Task: estimate the rVV10 result for Pt2ZrS2Se4 in P3m1.
Answer: cell volume per atom 22.3 Å3/atom